{"compound": "excess Ni atom in non-crystalline As2Se3", "system": "mean over cells' lowest sites", "method": "r2SCAN+rVV10 on r2SCAN geometries", "remark": "not checked against measurements; a learned potential made the glass; the guest binds to a flaw of the glass in some cells; charge or spin leaves the guest in some cells; inside a band", "transition level above valence band (+3/+2) [eV]": -0.13}
{"compound": "gaseous NiBr2", "system": "name: nickel dibromide", "method": "G0W0@ωB97X-D3(BJ)//ωB97X-D3(BJ)", "remark": "not checked against measurements", "binding energy of occupied level 13 (counted from the highest, with levels of like energy grouped) [eV]": 24.0, "binding energy of occupied level 14 (counted from the highest, with levels of like energy grouped) [eV]": 24.2}
{"compound": "c-In2O3", "system": "pair made of a Ga atom occupying an In lattice site and an O self-interstitial (Ga(In)–O(i)), charge +1, spin 1/2, on the In site with 6 O at a mean 2.19 Å, about C1 symmetry, nucleus: Ga with 6 O at 1.90 to 2.21 Å, part of the defect, 2.01 Å from the atom with the most spin", "method": "PBEsol on HSE06 geometries", "remark": "the isotropic part lacks core polarization", "isotropic ⁶⁹Ga hyperfine coupling a [MHz]": -37.9, "axial ⁶⁹Ga hyperfine coupling b (A∥ = a + 2b) [MHz]": -0.70}
{"compound": "bare Ta(110)", "system": "ordered monolayer of the sulfonic acid C10H5F17O3S (R-SO3H → RSO3* + ½ H2, R = 1H,1H,2H,2H-perfluorodecyl), 3.72 molecules per nm², 2 per cell", "method": "optB88-vdW on rev-vdW-DF2 geometries", "remark": "not checked against measurements", "reaction energy per molecule (from the uncoated surface and the gas, negative if favourable) [eV]": -3.74}
{"compound": "InGaZnO4 in the amorphous phase", "system": "In atom (neighbours O at 2.07, 2.11, 2.19, 2.27, 2.28 and 2.33 Å; nearest metal Zn at 2.99 Å; 6.43 Å from the defect) at an O vacancy holding one H (charge 0; as H on metal; the missing O was bonded to 1 In, 2 Ga and 1 Zn; nearest metals Ga at 1.8 Å, Zn at 2.1 Å, In at 2.3 Å, Ga at 2.4 Å and In at 3.3 Å)", "method": "LAK on r2SCAN geometries", "remark": "a learned potential made the glass; it may ionize in a larger cell; this form is never the stable one in HSE06", "net s spin on the atom (in its PAW sphere) [electrons]": 0.002, "net p spin on the atom (in its PAW sphere) [electrons]": 0.000, "net d spin on the atom (in its PAW sphere) [electrons]": 0.000}
{"compound": "Bi_Ru in a-Ru70Ta30", "system": "mean over sites", "method": "PBEsol on r2SCAN geometries", "remark": "not checked against measurements; a learned potential made the glass", "substitution energy (against bulk Bi and bulk Ru) [eV]": 1.85}
{"compound": "antipolar orthorhombic (Pbca) HfO2 with Ca on 6.25% of the cation sites and compensating vacancies on 3.12% of the O sites", "system": "clamped to the polar phase's (111) plane at 0% biaxial strain, in its own lowest orientation, one quasi-random Hf30Ca2O62 cell", "method": "r2SCAN+rVV10", "volume per cation site [Å³]": 33.34, "mean in-plane stress (positive if tensile) [GPa]": 1.0}
{"compound": "Ga single atom on defective free-standing 1H-MoSe2 monolayer with a seven-atom vacancy (1 Mo + its 6 Se neighbours)", "system": "where it lands", "method": "r2SCAN+rVV10", "remark": "this method missed its lab check", "distance from the sheet's mid-plane [Å]": 0.00}
{"compound": "TaH3I2 + BH3 → TaH4I + BH2I (gas-phase ligand exchange)", "method": "collision-limit rate theory on ωB97M-V//ωB97X-D3(BJ)", "remark": "not checked against measurements; no saddle was found, and the real rate may be far lower; the pair may be trapped as a complex", "log10 of an upper bound on the reaction probability per collision (100 °C, high-pressure limit)": -15.3, "log10 of an upper bound on the reaction probability per collision (200 °C, high-pressure limit)": -11.9, "log10 of an upper bound on the reaction probability per collision (300 °C, high-pressure limit)": -9.7, "log10 of an upper bound on the reaction probability per collision (400 °C, high-pressure limit)": -8.2}
{"compound": "(P, N) co-doped anatase TiO2 (1 P_Ti + 1 N_O in 16 f.u.)", "system": "lowest arrangement found, stress-free, space group P1, the ideal anatase cell's axes a ≤ b, single domain at 0 K and fixed strain", "method": "r2SCAN+rVV10 with PBEsol's Born charges and ε∞", "remark": "this method missed its lab check; the cell is polar, so this may be a frozen ferroelectric's response", "mean static permittivity": 41.6, "static permittivity along a": 48.6, "static permittivity along b": 51.6, "static permittivity along c": 24.6}
{"compound": "bare α-Al2O3(1-102)", "system": "etch step *AlBr + HBr(g) → *AlBr-Br + H (on 1 O), where Br is shared with Al (HBr splitting its H-Br bond; once the site has reacted with 1 HBr), 1.22 nm² cell", "method": "r2SCAN+rVV10", "change in the cell's outward dipole (after the step, with any gaseous product gone, from the surface before the step) [e Å]": 0.25}
{"compound": "adsorbed NO on the (100) surface of rhodium", "system": "1.16 nm² cell", "method": "optB88-vdW//rev-vdW-DF2", "remark": "at best metastable in rev-vdW-DF2; a forced packing, past saturation", "mean adsorption energy per adsorbate (negative if bound) (15.5 per nm²) [eV]": -1.80}
{"compound": "Re3 adsorbed on single-layer 1T-PtSe2", "system": "lowest heaped or upright form", "method": "r2SCAN+rVV10", "shortest Re-Re distance within the cluster [Å]": 2.27, "shortest distance to a surface Se atom [Å]": 2.37, "net Bader charge on the cluster [e]": 0.90, "net Hirshfeld spin moment on the cluster [μB]": 0.7, "adhesion energy against the free cluster frozen in this shape (positive if bound) [eV]": 5.40}
{"compound": "polar orthorhombic (Pca21) HfO2 with Gd on 12.5% of the cation sites and compensating vacancies on 3.12% of the O sites", "system": "(001) film at -2% biaxial strain, one quasi-random Hf28Gd4O62 cell, uniform polarization reversal through the tetragonal structure", "method": "r2SCAN+rVV10", "remark": "4f levels left out", "volume per cation site (at the transition state) [Å³]": 33.04, "calculated band gap (at the transition state) [eV]": 4.48}
{"compound": "Al2SiO5/GaN(0001) interface with a nearby oxygen vacancy", "system": "3.3 Å into the amorphous Al2SiO5 from interface 1, the Ga face, (0001), of GaN against Al2SiO5, at a site bonded to 2 Al + 1 Si", "method": "HSE06", "remark": "one site in one model; a metastable level; this method missed its lab check; includes rebonding", "vertical level above valence band of GaN (charge +1 to 0) [eV]": 3.53, "relaxation energy after the vertical transition (charge +1 to 0) [eV]": 1.81, "vertical level above valence band of GaN (charge 0 to +1) [eV]": -0.16, "relaxation energy after the vertical transition (charge 0 to +1) [eV]": 1.88, "mass-weighted displacement ΔQ between the charge states (+1/0) [amu^½ Å]": 10.5}
{"compound": "monoclinic ZrO2", "space_group": "P21/c", "system": "Al on Zr's site next to Ta on Zr's site, charge +1, spin 1/2, about C1 symmetry, nucleus: Zr with 7 O at 2.04 to 2.31 Å, 2.31 Å from the atom with the most spin", "method": "HSE06", "remark": "a lower, rearranged state exists; the isotropic part lacks core polarization", "axial ⁹¹Zr hyperfine coupling b (A∥ = a + 2b) [MHz]": 0.61}
{"compound": "W on Hf's site near the interface of amorphous HfO2 on monolayer WSe2", "system": "2.7 Å into the amorphous HfO2 from interface 1, at a site bonded to 7 O, Fermi level at the VBM of monolayer WSe2, against bcc W and hcp Hf", "method": "HISS", "remark": "one site in one model; includes a wider rearrangement of the stack; not converged with the cell's size; a hybrid's energy for a metal is a doubtful reference; not checked against measurements", "formation energy (charge -1) [eV]": 8.78}
{"compound": "reaction SiHCl3* → SiHCl2* + Cl* on Si-terminated NbSi2(10-12) precovered with 3.9 N(CH3)2 per nm²", "system": "1.53 nm² cell", "method": "harmonic transition-state theory on r2SCAN+rVV10//rev-vdW-DF2", "remark": "the same calculation in rev-vdW-DF2 missed its lab check on clean surfaces' barriers; the surface itself rearranges; the layer rearranges into a higher form than its reference, and a lower one may exist; the barrier may be too low, as DFT didn't follow the whole path", "log10 of the backward rate constant in s⁻¹ (300 °C, per site at unit coverages)": -0.8}
{"compound": "SnS-type monolayer of PbGeS2 (Ge and S above, Pb and S below)", "system": "in a form with the polar displacement along the diagonal, on its own relaxed lattice", "method": "r2SCAN+rVV10", "remark": "not checked against measurements", "energy relative to the polar form [meV per 4-atom cell]": 43.31}
{"compound": "gas-phase dissociative ionization e⁻ + W(C2Me2)(CO)5 → W(CO)5⁺ + MeC≡CMe + 2 e⁻", "system": "C2Me2: 2-butyne", "method": "B2GP-PLYP-D3(BJ)//ωB97X-D3(BJ)", "remark": "not checked against measurements", "thermochemical threshold energy at 0 K [eV]": 9.84}
{"compound": "GaAs", "system": "Ta atom occupying a Ga lattice site (Ta(Ga)), charge +1, spin 1/2, about D2d symmetry, nucleus: Ta with 4 As at 2.50 Å, part of the defect and with the most spin", "method": "r2SCAN on HSE06 geometries", "remark": "transition-metal guests' couplings missed their lab check; the orbital term is left out, and may be large; the isotropic part lacks core polarization; in a test radical the isotropic part was over 25% off the all-electron value", "axial ¹⁸¹Ta hyperfine coupling b (A∥ = a + 2b) [MHz]": -35.8}
{"compound": "a-SiO2 between two Mo(110) contacts (1.8 extra O/nm²)", "system": "La on Si's site (3.9 Å into the amorphous SiO2 from the electrode's outer plane; nearest its centre are La at 0.0 Å, O at 2.2 Å and O at 2.2 Å) in a stack", "method": "PBEsol on r2SCAN geometries", "remark": "atoms' shifts narrowly missed their lab check; one small model of the interface; the stack has a lower, rebuilt form; includes a wider rearrangement of the stack; atoms move off their sites", "initial-state Si 2p binding-energy shift caused by the defect (one atom 3.3 Å from the defect's centre) [eV]": -0.61, "initial-state O 1s binding-energy shift caused by the defect (one atom 3.6 Å from the defect's centre) [eV]": 0.16, "initial-state Si 2p binding-energy shift caused by the defect (one atom 3.7 Å from the defect's centre) [eV]": -1.05, "initial-state O 1s binding-energy shift caused by the defect (one atom 3.7 Å from the defect's centre, the lower in value of 2 sorts there) [eV]": -0.40, "initial-state O 1s binding-energy shift caused by the defect (one atom 3.7 Å from the defect's centre, the higher in value of 2 sorts there) [eV]": 0.38, "initial-state Mo 3d binding-energy shift caused by the defect (one atom 3.9 Å from the defect's centre) [eV]": 0.01}
{"compound": "diffusion of the pair of substitutional Ti and a vacancy on Si sites along the (112)[1-10] symmetric tilt grain boundary in C11b MoSi2", "method": "r2SCAN", "remark": "not checked against measurements", "segregation energy from the same defect in bulk MoSi2 (negative if bound) [eV]": -2.18}
{"compound": "Si", "system": "Ru interstitial (Ru(i)), neutral, 2 unpaired electrons", "method": "r2SCAN + T-matrix and Boltzmann transport", "remark": "this method missed its lab check; leaves out scattering by the defect's spin or reorientation", "threshold defect concentration (lowering the lattice thermal conductivity at 300 K by 10%) [cm⁻³]": 2.9e+18, "threshold defect concentration (lowering the lattice thermal conductivity at 300 K by 50%) [cm⁻³]": 6e+19}